SevenNet-l3i5 (machine-learned potential) predicts that Hf4TiC5 (R-3m) has an energy of formation of -0.96 eV per atom. MACE-MPA-0 (machine-learned potential) predicts that ZrGeSi2O8 (C2) has a lowest optical phonon at the zone centre (negative if imaginary) of 56.39 cm⁻¹. DFT-PBEsol gives low clinoenstatite magnesium metasilicate ((010) biaxial strain, ε = -1.6%) a mean electron mass of 0.42 electron masses. PET-OMAD-S (machine-learned potential) gives Mg4PBr5 (P-62m) (remark: without LO-TO splitting) a top optical phonon of 376 cm⁻¹. GFN1-xTB (tight binding) predicts that ordered Al0.5Ga0.5P (P3m1) has a volume of 22.0 Å³ per atom. In the lab, KTa0.5Nb0.5O3 (alloy) shows a band gap of 3.6 eV. GW (G₀W₀@PBE) predicts that K2TaNbO6 (Pmm2) has a calculated band gap of 3.11 eV. GFN1-xTB (tight binding) gives GeSi2 (Cm) (remark: doubtful: the gap is so narrow that the bands may be inverted) a hole mass (harmonic mean over directions) of 0.266 m_e. DFT (LDA) gives trigonal tellurium ((0001) biaxial strain, ε = +2.4%) a lowest optical phonon at the zone centre (negative if imaginary) of 84.57 cm⁻¹. DFT-PBE gives V2W3N5 (P-6m2) a volume of 9.7 Å³ per atom. MACE-MPA-0 (machine-learned potential) predicts that cubic spinel zinc gallium oxide (uniaxial strain ε = +2% along [111]) has a volume of 10.9 Å³ per atom. DFT-PBEsol gives Rh3Te8 (R-3) (-0.75% uniaxial strain along [1-100]) a volume of 23.7 Å³ per atom. rev-vdW-DF2 gives BaPb2C2O6F2 (R-3m) ((10-10) biaxial strain, ε = -2.25%) an energy relative to the unstrained cell of 4.640 meV/atom and a mean in-plane stress, positive in tension of -2.166 GPa. DFT-PBE gives Al2PSb (P-4m2) (-1.2% uniaxial strain along [100]) a lowest optical phonon at the zone centre (negative if imaginary) of 97.26 cm⁻¹. DFT-PBE predicts that MnCu3 (Cmmm) (remark: not the ground state) has a net moment of 0.91 μB per atom. DFT-PBE predicts that ordered WS0.25Se1.75 (P3m1) ((0001) biaxial strain, ε = +1.2%) has a hole mass (harmonic mean over directions) of 0.855 m_e. SevenNet-l3i5 (machine-learned potential) predicts that ordered Hf0.5Ti0.5O2 (I-4m2) (at p = 2.5 GPa) has a volume of 12.8 Å³ per atom.